Computed values

Formula  System  Theory  Remark  Result
bare TiN(100) surface  bis(ethylcyclopentadienyl)ruthenium adsorbed on a full inhibitor layer of methanesulfonic acid (bound by MeSO3H → CH3SO3* + ½ H2; 5.6 per nm²), less one molecule per cell,, lateral cell area: 1.78 nm²  transition-state theory on rev-vdW-DF2//r2SCAN+rVV10  not checked against measurements; with estimated vibrations  Arrhenius activation energy for molecular desorption (250 °C) 0.61 eV; lg(k_des/s⁻¹), molecular desorption, T = 150 °C 11.0; lg(k_des/s⁻¹), molecular desorption, T = 250 °C 12.4
F-terminated amorphous Al2O3 (7.2 F nm⁻²)  bis(cyclopentadienyl)ruthenium adsorbed, lateral cell area: 1.11 nm²  transition-state theory on rev-vdW-DF2//r2SCAN+rVV10  not checked against measurements; one patch of a glass that a learned potential made; the slab has a lower form  Arrhenius activation energy for molecular desorption (250 °C) 0.78 eV; lg(k_des/s⁻¹), molecular desorption, T = 150 °C 7.3; lg(k_des/s⁻¹), molecular desorption, T = 250 °C 9.1; lg(k_des/s⁻¹), molecular desorption, T = 350 °C 10.3; lg(k_des/s⁻¹), molecular desorption, T = 450 °C 11.1
Mo(110)-(2×1)-O (0.5 ML, threefold hollow sites)  MoO2Cl2 adsorbed, lateral cell area: 1.12 nm²  transition-state theory on r2SCAN+rVV10  not checked against measurements; a bond of the adsorbed molecule is much longer than in the gas  Arrhenius activation energy for molecular desorption (250 °C) 2.45 eV; log10(A_des / s⁻¹) for molecular desorption at 250 °C 18.2; lg(k_des/s⁻¹), molecular desorption, T = 150 °C -11.0; lg(k_des/s⁻¹), molecular desorption, T = 250 °C -5.4; lg(k_des/s⁻¹), molecular desorption, T = 350 °C -1.6; lg(k_des/s⁻¹), molecular desorption, T = 450 °C 1.1
AlN(0001), with NH2 on three in four of the top Al atoms and NH3 on the rest, carrying the product of N-H* + Ru(EtCp)(dmpd) → N-Ru(EtCp)* + Hdmpd  H2 adsorbed, lateral cell area: 1.00 nm²  transition-state theory on HSE06-D3(BJ)//r2SCAN+rVV10  not checked against measurements; the polar slab has an unscreened field; the precursor's own reaction is doubtful  Arrhenius activation energy for molecular desorption (250 °C) 0.05 eV; lg(k_des/s⁻¹), molecular desorption, T = 150 °C 11.4; lg(k_des/s⁻¹), molecular desorption, T = 250 °C 11.5; lg(k_des/s⁻¹), molecular desorption, T = 350 °C 11.6; lg(k_des/s⁻¹), molecular desorption, T = 450 °C 11.6